non-crystalline InGaZnO4, O atom (bonded to 1 In and 3 Ga; 3.09 Å from the defect) at interstitial H (charge -1; as H on metal; nearest metals Ga at 1.6 Å, Zn at 1.8 Å, Zn at 2.9 Å, Ga at 3.1 Å and Zn at 3.5 Å)
functional: DFT (r2SCAN)
remark: not checked against measurements; a learned potential made the glass; usually not the lowest form at this charge; includes a lasting rearrangement of the glass; without the cell's charged background, about 0.2 eV higher per unit of positive charge; with the core hole its sign may differ
ΔE_B(O 1s, initial state) with respect to the pristine-film O average: 0.29 eV
O 1s BE shift (initial state only, same atom, defective minus pristine): 0.09 eV